According to LDA, Ni7Ti2 (C2/m, monoclinic) (remark: doubtful: it includes the strain energy of another functional's geometry) has a formation enthalpy of -0.36 eV per atom. At the HSE06 level, YPd2Zn (R-3m) shows a calculated VBM–CBM gap of 0.00 eV. At the evGW0@PBEsol level, B2Cl3I3 (P-6) (at 1 GPa) shows a calculated VBM–CBM gap of 4.77 eV. At the LDA level, CCr2PtW (P4/mmm, tetragonal) (+0.5% biaxial strain in the (001) plane) shows a density of electronic states g(E) within roughly 0.4 eV on either side of the Fermi level of 0.984 states/eV per atom and a max. atomic spin moment ms of 1.045 μ_B. At the PET-OMat-S (machine-learned potential) level, Rb2AgBr7 (I4/mmm) shows a formation enthalpy of -0.93 eV per atom. At the r2SCAN level, As2NiZr2 (P63/mmc, hexagonal) shows a V/N of 17.5 Å3/atom. According to SevenNet-l3i5+D3(BJ) (machine-learned potential), In4GaN5 (I-4) has a V/N of 14.9 Å3/atom. At the evGW@r2SCAN level, AgAlCdTe3 (Cm, monoclinic) (+1.6% biaxial strain in the (001) plane) shows a calculated lowest direct bandgap of 1.585 eV. According to RPA@r2SCAN, Al2W5 (R-3m) has a formation enthalpy of 0.12 eV per atom. At the PBEsol level, AuSnSr2 (Amm2, orthorhombic) (on the lattice of Sr2AuAl) shows a density of electronic states g(E) within roughly 0.2 eV on either side of the Fermi level of 0.727 states/eV per atom, a ⟨vF⟩ of 3.560 10⁵ m/s, a G_VRH of 12.43 GPa, a Young's modulus E in the Hill approximation of 34.06 GPa, a Poisson's ratio (Voigt–Reuss–Hill average) of 0.370 and a longitudinal acoustic velocity (polycrystalline average) of 3.004 km/s. According to vdW-DF-C09, MgSe2Te3Zn4 (R3m, rhombohedral) (+2% uniaxial strain along [11-20]) has a calculated lowest direct bandgap of 0.677 eV. According to HSE06, Pb4SSe2Te (P2/m) has a calculated VBM–CBM gap of 0.63 eV. At the PBEsol level, ZnCd5O6 (P31m) shows a V/N of 15.3 Å3/atom. According to r2SCAN, BrCl3Ni2 (P-1, triclinic) (P-1 order with 43% unlike pairs) (remark: doubtful: it includes the strain energy of another functional's geometry) has a formation enthalpy of -0.64 eV per atom. At the r2SCAN+rVV10 level, GePb3Se4 (Pm, monoclinic) (Pm order) shows a unit-cell edge length a of 7.036 angstrom, a b-axis lattice constant of 4.038 angstrom, a unit cell dimension c of 8.728 angstrom, a ρ of 7.016 g/cc and a ⟨dNN⟩ of 2.698 angstrom. According to v2-sregTM, CoNiPt6 (I4/mmm, tetragonal) has a magnetic moment of 0.54 Bohr magnetons per atom. According to MACE-MPA-0 (machine-learned potential), Ca2CoPO6 (Fm-3m) has a G_VRH of 66.17 GPa, a Young's modulus E in the Hill approximation of 172.6 GPa, an elastic tensor component C11 of 194.1 GPa, an elastic tensor component C12 of 123.7 GPa, an elastic tensor component C44 of 100.9 GPa and a Poisson's ratio (Voigt–Reuss–Hill average) of 0.304. At the r2SCAN level, GeNb2O6 (C2/c, monoclinic) (on the lattice of Nb2SnO6) shows a calculated lowest direct bandgap of 2.206 eV. According to r2SCAN, CGd2N2O2 (P-3m1, trigonal) has a V/N of 14.5 Å3/atom. At the PBEsol level, LiCaH3 (Pm-3m) shows a lowest optical phonon frequency at Γ (imaginary shown as negative) of 277.3 cm⁻¹, a mean electronic dielectric constant ε∞ of 5.472, a zero-frequency electronic refractive index (directional average) of 2.339 and an optical anisotropy Δn (ne − no) of 0.000. According to PBEsol, BeCaO2 (I-42d, tetragonal) (+1% biaxial strain in the (001) plane) has a median photon energy hν for optical transitions of 9.138 eV, an energy relative to the unstrained structure of 1.474 meV atom⁻¹ and a mean in-plane normal stress in the tension-positive convention of 2.484 GPa. At the PBEsol level, AuCd-type IrMo shows a formation enthalpy of -0.35 eV per atom. According to PET-OMAD-S (machine-learned potential), AlAs2Ga4Sb3 (Imm2, orthorhombic) (-2% biaxial strain in the (100) plane) has an energy relative to the unstrained structure of 7.580 meV atom⁻¹ and a mean in-plane normal stress in the tension-positive convention of -2.319 GPa. According to PBEsol, wolframite-type MgO4W (+1.5% uniaxial strain along [100], other dimensions held) has a static dielectric constant κ of 13.9. In the lab, unstrained MgO4W (P2/c) shows a static permittivity of 18 (298 K, component eps11, 5-500 kHz).